Calculated properties

Formula & Space group & Case & Method & Remark & Result & experimental value \\
\hline
Ca$_3$MgC$_6$ & Pm & - & TASK & - & directionally averaged hole effective mass (harmonic mean) 1.207 mₑ & - \\
HfW$_2$ & P6$_3$/mmc & - & r2SCAN & - & DOS within ~0.4 eV of E$_F$ 0.465 states/eV per atom & - \\
Cd$_4$Zn$_3$SeTe$_6$ & R3m & neutral vacancy on the Te sublattice (V$_{\mathrm{Te}}$) (site 4 of 6), relative to the pure elements, supercell of 42 atoms & LDA & doubtful: it includes the strain energy of another functional's geometry & ΔE$_f$ 2.82 eV & - \\
In$_3$GaAl$_4$N$_8$ & Cm & - & r2SCAN & - & a-axis length 22.11 Å; lattice parameter b 3.263 Å; unit-cell parameter c 5.681 Å & - \\
baddeleyite TiO$_2$ & - & Rh-on-Ti substitution (Rh$_{\mathrm{Ti}}$), 1-in-8 replacement & HSE06 & doubtful & theoretical maximum gap around the Fermi energy 1.619 eV & undoped TiO2 (anatase, I41/amd): band gap = 3.3 eV (approximate value) \\
CsBrF$_6$(11-20) surface & R-3m & film thickness 11.5 Å & PBEsol+D3 & - & VBM depth below vacuum 7.89 eV & - \\
SrCuMnTe3 & P21/m & - & PBEsol+SOC & - & DOS within ~0.4 eV of E$_F$ 0.467 states/eV per atom; largest local magnetic moment (spin contribution) 3.953 μB; magnitude of the largest atomic orbital magnetic moment 0.053 μB & - \\
Zr$_3$NbC$_4$ & Cmmm & neutral H at an interstitial site (H$_{\mathrm{i}}$), 32-atom supercell & MS-B86bl & - & DOS within ~0.4 eV of E$_F$ 0.244 states/eV per atom & - \\